DFT results

Formula; Case; Functional; Remark; Smallest Bi-S separation for Bi atoms having 6 neighbors [Å]; Longest Bi–S bond distance at the 6-coordinate Bi site [Å]; Smallest Cu-S separation for Cu atoms having 6 neighbors [Å]; Longest Cu–S bond distance at the 6-coordinate Cu site [Å]
CuBiP₂S₆ (monolayer, CuInP₂S₆-type); homogeneous polarization reversal with the lattice held fixed, at the saddle point; r2SCAN+rVV10; not checked against measurements; 2.76; 2.90; 2.30; 3.31